First-principles data

## TaN(100) (cubic, clean, distorted), surface Ta atom (bonded to 5 N, and to N of the adsorbate; 0.5 Å below the adsorbate-free surface's top heavy atom) beside reacted SiMe3(NHSiMe3) (split into C3H10NSi (on Ta) and C3H9Si (on Ta)), coverage 0.65 per nm²
r2SCAN ΔSCF on r2SCAN+rVV10 geometries results
remark: its lab check passed, but had no case like this; the thin slab distorts; the surface is metastable, as it has a lower form; the slab is probably too thin, so it may be 0.4 eV off; its calibration, in a metal, may not carry over; other products may be lower
Ta 4f7/2 BE (vs. EF, one-point calibration to experiment): 24.11 eV